Simulation summary

polar orthorhombic (Pca21) HfO2, (111) film at -1% biaxial strain / r2SCAN+rVV10 / average Born effective charge of Hf 5.21 e / average Born effective charge of O -2.60 e